Task: estimate the r2SCAN shifted to the HSE06 gap result for Gd2Ta2O7Cl2 in C2/m.
Answer: long-wavelength refractive index 2.09, electronic contribution to the dielectric constant 4.36, n(589 nm) 2.13, birefringence Δn at long wavelengths 0.028, optical birefringence at 589 nm 0.035 and Abbe number (ν_d) 35

Q: What does r2SCAN+rVV10 give for Na2PaPuTe4 in P2/m?
A: The density of electronic states at ε_F is 0.66 per eV per atom.